DFT results

DD-RSH-CAM gives a Cl substitutional on O in monoclinic C4H4CaO6 [No. 15] (8f site, fractional coordinates 0.1, 0.46, 0.8) a (+/0) CTL above the VBM of 5.63 eV and a (+/0) CTL below the CBM of 3.47 eV. r2SCAN with HSE06 band edges predicts that a Mg-on-Y antisite defect in spinel Y2MgS4 [No. 227] has a (0/-) CTL above the VBM of 0.65 eV and a (0/-) CTL below the CBM of 2.13 eV. HSE06 predicts that Al on Zn's site in CaZn3O4 [Cm] (site 2a at 0.5 0 0.49) has a (+/0) CTL above the VBM of 2.98 eV and a (+/0) CTL below the CBM of 0.04 eV. HSE06 gives a B substitutional on Si in monoclinic Ca5Si2O8(CO3) [No. 14] (at (0.44, 0.22, 0.37) on a 4e lattice site) a (+/0) CTL above the VBM of 0.75 eV, a (+/0) CTL below the CBM of 5.64 eV, a (0/-) CTL above the VBM of 1.32 eV and a (0/-) CTL below the CBM of 5.07 eV.